With r2SCAN+rVV10, we obtain for La₂PdSe₃(101) surface (space group #62) a VBM depth below vacuum of 3.86 eV.

Calculations on the (102) surface of AgZn2GaSe4 (space group I-42m) with DFT-r2SCAN yield a VBM depth below vacuum of 5.82 eV.

With DFT-r2SCAN, we obtain for double perovskite Ca₂InTaO₆(10-1) surface a VBM depth below vacuum of 6.00 eV.

Calculations on Si₂S(010) surface (space group #63) with r2SCAN+rVV10 yield a VBM depth below vacuum of 5.31 eV.

With r2SCAN+U, we obtain for the (110) surface of LiCuO (space group I4/mmm) a VBM depth below vacuum of 4.28 eV.

Calculations on Al₈SiO₁₄(110) surface (space group #26) with r2SCAN+rVV10 yield a VBM depth below vacuum of 6.51 eV.

Calculations on SmSc(BO₃)₂(10-14) surface (space group #148) with DFT-r2SCAN (remark: 4f levels left out) yield a VBM depth below vacuum of 6.32 eV.

Calculations on Ba₆BiP₃(010) surface (space group #31) with r2SCAN+rVV10 yield a VBM depth below vacuum of 2.17 eV.

Calculations on wurtzite-derived Zn₂SbN₃(100) surface (space group #36) with DFT-r2SCAN yield a VBM depth below vacuum of 5.79 eV.

With r2SCAN+rVV10, we obtain for Mg₂Sn₂AsP₃(30-1) surface (space group #5) a VBM depth below vacuum of 5.35 eV.

Calculations on the (001) surface of SrB2O4 (space group Pbcn) with DFT-r2SCAN yield a VBM depth below vacuum of 6.18 eV.

Calculations on post-perovskite CaPtO₃(130) surface with DFT-r2SCAN yield a VBM depth below vacuum of 4.27 eV.

With r2SCAN+rVV10, we obtain for YTeBr(001) surface (space group #59) a VBM depth below vacuum of 5.75 eV.

With DFT-r2SCAN, we obtain for the (10-10) surface of 2H-BaNiO3 (space group P63/mmc) (no spin) a VBM depth below vacuum of 3.88 eV.

With DFT-r2SCAN, we obtain for the (001) surface of AgGa3P2Se2 (space group P-4m2) a VBM depth below vacuum of 5.10 eV.

Calculations on 1T-GeS₂(0001) surface with r2SCAN+rVV10 yield a VBM depth below vacuum of 6.70 eV.